Computed values

formula & system & theory & remark & result \\
\hline
non-crystalline Ta$_2$O$_5$ with 4.7 surface OH groups per square nanometer & inhibitor layer of acetic acid (bound by AcOH + OH* → C2H3O2* + H2O), 1.27 nm² cell & ωB97M-V//r²SCAN+rVV10 & r2SCAN+rVV10 missed its lab check on layers' densities and losses; one patch of a glass that a learned potential made; the slab has a lower form & incremental reaction energy per molecule from 0 to 0.8 molecules per nm² -0.53 eV; incremental reaction energy per molecule from 0.8 to 1.6 molecules per nm² -0.44 eV; incremental reaction energy per molecule from 1.6 to 2.4 molecules per nm² -0.15 eV; incremental reaction energy per molecule from 2.4 to 3.1 molecules per nm² -0.17 eV; incremental reaction energy per molecule from 3.1 to 3.9 molecules per nm² -0.13 eV \\
Si(100)-(2×1):Cl with one Cl per dimer atom & inhibitor layer of butanethiol (bound by BuSH + Cl* → C4H9S* + HCl), 1.18 nm² cell & r²SCAN+rVV10 & this method missed its lab check on layers' densities and losses; this layer may not form & incremental reaction energy per molecule from 0 to 0.8 molecules per nm² 0.08 eV; incremental reaction energy per molecule from 0.8 to 1.7 molecules per nm² 0.08 eV; incremental reaction energy per molecule from 1.7 to 2.5 molecules per nm² -0.02 eV; incremental reaction energy per molecule from 2.5 to 3.4 molecules per nm² 0.11 eV; incremental reaction energy per molecule from 3.4 to 4.2 molecules per nm² 0.11 eV; incremental reaction energy per molecule from 4.2 to 5.1 molecules per nm² 0.32 eV \\
non-crystalline Al$_2$O$_3$ with 7.2 surface OH groups per square nanometer & inhibitor layer of 1,2-ethanedithiol (bound by ethanedithiol + OH* → C2H5S2* + H2O), 1.11 nm² cell & HSE06-D3(BJ)//r²SCAN+rVV10 & r2SCAN+rVV10 missed its lab check on layers' densities and losses; one patch of a glass that a learned potential made; the full layer is unfavourable at 200 °C and 100 Pa; the slab has a lower form & incremental reaction energy per molecule from 1.8 to 2.7 molecules per nm² -0.04 eV; incremental reaction energy per molecule from 2.7 to 3.6 molecules per nm² 0.29 eV \\
methyl-terminated amorphous SiO$_2$ with residual OH (2.8 Si-CH$_3$ and 1.4 OH per nm²), a model of SiOCH & inhibitor layer of trimethoxy(phenyl)silane (bound by SiPh(OMe)3 + H* → SiC8H11O2* + CH4O), 1.45 nm² cell & optB88-vdW//r²SCAN+rVV10 & r2SCAN+rVV10 missed its lab check on layers' densities and losses; another form might fill its gaps; one patch of a glass that a learned potential made; the slab may have a lower form; this layer may not form & incremental reaction energy per molecule from 0 to 0.7 molecules per nm² -0.93 eV; incremental reaction energy per molecule from 0.7 to 1.4 molecules per nm² 0.25 eV \\
(0001) face of bare ruthenium & ordered monolayer of the alcohol C12H26O (R-OH → RO* + ½ H2, R = dodecyl) & rev-vdW-DF2 & not checked against measurements; a small difference, which magnifies errors & differential reaction energy per molecule from 3.97 to 4.54 molecules/nm² (negative = favorable) -1.6 eV; differential reaction energy per molecule from 4.54 to 5.29 molecules/nm² (negative = favorable) -1.2 eV \\
(100) face of bare copper & ordered monolayer of the thiol C11H24OS (R-SH → RS* + ½ H2, R = 11-hydroxyundecyl) & rev-vdW-DF2 & not checked against measurements; without the metal adatoms that real thiolates bind; a small difference, which magnifies errors & differential reaction energy per molecule from 3.94 to 4.51 molecules/nm² (negative = favorable) -2.2 eV; differential reaction energy per molecule from 4.51 to 5.26 molecules/nm² (negative = favorable) -2.4 eV \\
amorphous Si$_3$N$_4$ with surface densities of 4.3 NH$_2$ and 4.3 NH per nm² & inhibitor layer of pinacolborane (bound by HBpin + H* → BC6H12O2* + H2), 1.16 nm² cell & rev-vdW-DF2//r²SCAN+rVV10 & r2SCAN+rVV10 missed its lab check on layers' densities and losses; one patch of a glass that a learned potential made; the slab has a lower form & incremental reaction energy per molecule from 0 to 0.9 molecules per nm² -1.21 eV; incremental reaction energy per molecule from 0.9 to 1.7 molecules per nm² -1.16 eV; incremental reaction energy per molecule from 1.7 to 2.6 molecules per nm² -0.51 eV \\
hydroxylated monoclinic ZrO2(-111), with 4.5 bridging OH per nm² & inhibitor layer of trimethoxy(propyl)silane (bound by Si(nPr)(OMe)3 + H* → SiC5H13O2* + CH4O), 1.33 nm² cell & optB88-vdW//r²SCAN+rVV10 & r2SCAN+rVV10 missed its lab check on layers' densities and losses; sensitive to the site & incremental reaction energy per molecule from 0 to 0.8 molecules per nm² -1.65 eV; incremental reaction energy per molecule from 0.8 to 1.5 molecules per nm² -1.76 eV; incremental reaction energy per molecule from 1.5 to 2.3 molecules per nm² -1.91 eV; incremental reaction energy per molecule from 2.3 to 3 molecules per nm² 0.45 eV \\
F-terminated amorphous HfO$_2$ (6.7 F nm⁻²) & inhibitor layer of butanethiol (bound by BuSH + F* → C4H9S* + HF), 1.19 nm² cell & optB88-vdW//r²SCAN+rVV10 & r2SCAN+rVV10 missed its lab check on layers' densities and losses; one patch of a glass that a learned potential made; sensitive to the site; the full layer is unfavourable at 200 °C and 100 Pa; the slab has a lower form; this layer may not form & incremental reaction energy per molecule from 3.3 to 4.2 molecules per nm² 0.56 eV; incremental reaction energy per molecule from 4.2 to 5 molecules per nm² 1.16 eV \\
bare molybdenum(110) & inhibitor layer of butylphosphonic acid (bound by BuPO3H2 → PC4H10O3* + ½ H2), 1.54 nm² cell & optB88-vdW//r²SCAN+rVV10 & r2SCAN+rVV10 missed its lab check on layers' densities and losses & incremental reaction energy per molecule from 0 to 0.7 molecules per nm² -2.94 eV; incremental reaction energy per molecule from 0.7 to 1.3 molecules per nm² -2.96 eV; incremental reaction energy per molecule from 1.3 to 2 molecules per nm² -3.02 eV; incremental reaction energy per molecule from 2 to 2.6 molecules per nm² -3.09 eV; incremental reaction energy per molecule from 2.6 to 3.3 molecules per nm² -3.14 eV; incremental reaction energy per molecule from 3.3 to 3.9 molecules per nm² -3.42 eV \\
clean TiN(100) & inhibitor layer of diethyl disulfide (bound by Et2S2 → 2 C2H5S*), 1.78 nm² cell & RPBE//r²SCAN+rVV10 & r2SCAN+rVV10 missed its lab check on layers' densities and losses & incremental reaction energy per molecule from 0 to 0.6 molecules per nm² -1.18 eV; incremental reaction energy per molecule from 0.6 to 1.1 molecules per nm² -1.04 eV; incremental reaction energy per molecule from 1.1 to 1.7 molecules per nm² -0.88 eV; incremental reaction energy per molecule from 1.7 to 2.2 molecules per nm² -0.29 eV \\
OH-terminated a-WO$_3$ (4.1 OH/nm²) as a model for tungsten native oxide & inhibitor layer of bis(dimethylamino)dimethylsilane (bound by SiMe2(NMe2)2 + 2 H* → SiC4H13N* + C2H7N), 1.46 nm² cell & rev-vdW-DF2//r²SCAN+rVV10 & r2SCAN+rVV10 missed its lab check on layers' densities and losses; one patch of a glass that a learned potential made; the first product reacted further & incremental reaction energy per molecule from 0 to 0.7 molecules per nm² -1.69 eV; incremental reaction energy per molecule from 0.7 to 1.4 molecules per nm² -1.29 eV; incremental reaction energy per molecule from 1.4 to 2 molecules per nm² -0.55 eV \\